First-principles data

| Formula | Symmetry | System | Method | Remark | E_f [eV] |
|---|---|---|---|---|---|
| HfTi₂Te₆ | - | neutral Hf-site vacancy (V_Hf) in a sheet, vs. pure elements, 36 atoms/cell | WC | doubtful: it includes the strain energy of another functional's geometry | 4.38 |
| La2Ni2GeSi | P4mm | neutral Ni vacancy, 24-atom cell, from the pure elements | rev-vdW-DF2 | doubtful: it includes the strain energy of another functional's geometry | 1.41 |
| Yb₅Au₃ | I4/mcm, No. 140 | neutral Au interstitial (Auᵢ), 32-atom simulation cell, Yb-rich chemical potentials | DFT-PBEsol | - | 1.73 |
| ScRh3C | Pm-3m | neutral B interstitial, 35-atom cell, from the pure elements | MACE-MPA-0 (machine-learned potential) | - | 0.88 |
| Ca₅SbP₂ | I4/mcm, No. 140 | neutral Ca-site vacancy (V_Ca) (3-fold site), vs. pure elements, 32 atoms/cell | vdW-DF3-opt2 | doubtful: it includes the strain energy of another functional's geometry | 2.08 |
| Pd₆Au₅Al | Immm, No. 71 | neutral Au-site vacancy (V_Au) (site 2 of 3), vs. pure elements, 24 atoms/cell | DFT (r2SCAN) | - | 1.51 |
| BaAl₂Sn₂ | I4/mmm, No. 139 | neutral Ba-site vacancy (V_Ba), vs. pure elements, 25 atoms/cell | DFT (LDA) | doubtful: it includes the strain energy of another functional's geometry | 3.11 |
| Zr₄Zn₃Al | P4/mmm, No. 123 | neutral B interstitial defect (Bᵢ), vs. pure elements, 32 atoms/cell | BLYP | doubtful: it includes the strain energy of another functional's geometry | 0.43 |
| Hf₄IrZn₃ | Pmmm, No. 47 | neutral Hf-site vacancy (V_Hf) (next to 8 Zn), vs. pure elements, 32 atoms/cell | DFT-PBEsol | - | 1.34 |
| TaWMo₄P₆ | P1, No. 1 | neutral P antisite on the Mo site (P_Mo) (site 3 of 4), vs. pure elements, 36 atoms/cell | hybrid DFT (HSE06) | doubtful: it includes the strain energy of another functional's geometry | 3.88 |
| TaCu₄Zn₅ | P4/mmm, No. 123 | neutral Cu antisite on the Ta site (Cu_Ta), vs. pure elements, 40 atoms/cell | DFT (r2SCAN) | - | 0.74 |
| InGa₂P₃ | C2, No. 5 | neutral In antisite on the Ga site (In_Ga) (site 2 of 2), vs. pure elements, 36 atoms/cell | DFT-PBEsol | - | 0.49 |
| ordered IrGa₀.₇₅Al₀.₂₅ | P4/mmm, No. 123 | neutral Al antisite on the Ga site (Al_Ga) (site 2 of 2), vs. pure elements, 32 atoms/cell | DFT (r2SCAN) | - | -1.17 |
| MgScIr₄Ga₂ | P4/mmm, No. 123 | neutral Mg-site vacancy (V_Mg), vs. pure elements, 32 atoms/cell | r2SCAN+SOC | - | 2.83 |
| In4Bi3 | R-3 | neutral Bi-on-In antisite (site 1 of 3), 28-atom cell, In-rich | DFT-PBEsol | - | 0.16 |
| ordered Hf₀.₅Zr₀.₅Pd₂In | P-6m2, No. 187 | neutral In antisite on the Pd site (In_Pd) (next to 3 Hf, 3 In, 4 Pd and 1 Zr), vs. pure elements, 32 atoms/cell | DFT (r2SCAN) | - | 0.94 |
| Nb₂Mn₃Ir | P6₃/mmc, No. 194 | neutral Ir antisite on the Mn site (Ir_Mn), vs. pure elements, 36 atoms/cell | r2SCAN+rVV10 | doubtful: it includes the strain energy of another functional's geometry | -0.73 |
| Hf3TiC2N2 | P4/mmm | neutral N-on-C antisite (next to 6 Hf), 32-atom cell, from the pure elements | DFT-PBEsol | - | -1.83 |
| ScHfN | P3m1, No. 156 | neutral Hf antisite on the Sc site (Hf_Sc), vs. pure elements, 27 atoms/cell | hybrid DFT (HSE06) | doubtful: it includes the strain energy of another functional's geometry | 0.08 |
| BaMnS2O8 | R-3 | neutral H interstitial, 36-atom cell, from the pure elements | r2SCAN+rVV10 | doubtful: it includes the strain energy of another functional's geometry | 3.66 |
| Sc₄In₂AlN₇ | C2/m, No. 12 | neutral N-site vacancy (V_N) (next to 2 Al, 2 In and 2 Sc), vs. pure elements, 42 atoms/cell | DFT (r2SCAN) | - | 2.85 |
| La₅Co₂Ge | Fmmm, No. 69 | neutral Ge-site vacancy (V_Ge), vs. pure elements, 32 atoms/cell | MACE-MPA-0 (machine-learned potential) | - | 2.37 |
| ZrPdSi | Pnma, No. 62 | neutral Ag interstitial defect (Agᵢ), vs. pure elements, 24 atoms/cell | hybrid DFT (HSE06) | doubtful: it includes the strain energy of another functional's geometry | 6.24 |
| Zr₆PtGe₂ | P31m, No. 157 | neutral Zr-site vacancy (V_Zr) (4-fold site), vs. pure elements, 27 atoms/cell | TM | doubtful: it includes the strain energy of another functional's geometry | 2.93 |